DFT results

With r2SCAN ΔSCF on r2SCAN+rVV10 geometries, we obtain for a surface Ta atom (bonded to 5 O, and to O of the adsorbate; 3.7 Å below the adsorbate-free surface's top heavy atom) beside intact adsorbed acetic acid on a-Ta<sub>2</sub>O<sub>5</sub> with OH coverage of 4.7 nm⁻² (coverage = 0.79/nm2) (remark: its lab check passed, but had no case like this; one small patch, and a learned potential made the glass; the surface is metastable, as it has a lower form; at best metastable, as a reacted form is lower; less sure for a transition metal in a compound) a core-level Ta 4f7/2 binding-energy shift (relative to the substrate's own line) of -0.14 eV, an initial-state part of the Ta 4f7/2 shift (relative to the substrate's own line) of -0.16 eV and a final-state (screening) part of the Ta 4f7/2 shift (relative to the substrate's own line) of 0.02 eV.